| Formula | Case | Functional | Remark | Bader atomic charge Q(In) of the reacting atom in the transition-state structure [e] | Bader atomic charge Q(N) of the reacting atom in the transition-state structure [e] |
|---|---|---|---|---|---|
| otherwise clean InN(11-20) | reaction NH3(g) + H* → NH2* + H2(g) (exchange with a surface group; the molecule's H atom bonds to the surface group's H atom, and the rest of the molecule stays on the surface) at a surface In atom, 1.40 nm² cell | r²SCAN+rVV10 | the saddle covers only a later part of the step | 1.60 | -1.20 |